Simulation summary

compound, system, theory, remark, result
reaction Ru(PhEt)(chd)* → Ru(chd)* + PhEt* on Ru(0001) precovered with 7.5 O per nm², "1.59 nm² cell, PhEt: ethylbenzene, chd: 1,3-cyclohexadiene", r2SCAN+rVV10//rev-vdW-DF2, the same calculation in rev-vdW-DF2 missed its lab check on clean surfaces' barriers; any barrier to entering the layer is left out, "transition-state level on the energy profile, with the gas-phase reactant as zero -0.13 eV"
perfect face-centred cubic Cu, "pulled normal to (221) at 0 K with the lateral lattice held and no shear, in its smallest cell, which allows no slip", DFT-PBEsol, not checked against measurements, theoretical tensile strength (peak normal stress) 24.2 GPa
Si–N bond cleavage in the silicon nitride cluster model Si(NHSiH₃)(NH₂)₂-NHSiH₃ by F⁻ with NH₄⁺ in aqueous solution, "3 additional explicit water molecules, 1 M preassociated etchant, associative pathway", ωB97M-V/C-PCM//B3LYP-D4, this method missed its lab check, G(product complex) − G(separated reactants) at 25 °C -37.8 kJ/mol
adsorbate-free GaAs(110), "band of the Ga-N stretch of N bonded to two C and Ga (mixed with the motion of the slab's own bonds; skeletal bend at N bonded to two C and Ga; the lower in wavenumber of 2 such; one mode per cell) at the reacting site after the step SiMe3(NMe2) → SiMe3* + NMe2*, 1.4 nm² supercell", r2SCAN+rVV10, the product may have lower forms, mean length of the bonds involved in the stretch 1.873 Å; Cartesian interatomic force constant along the bond 14.1 eV/Å²; weight of the assigned motion in the band 35 %